Q: What does HSE06+D3(BJ) give for rhombohedral GeBiTe3 in R-3?
A: The mean atomic volume is 31.2 Å³/atom.

Q: What does LDA give for Ir2Si3 in P63/mmc?
A: The mean atomic volume is 15.0 Å³/atom.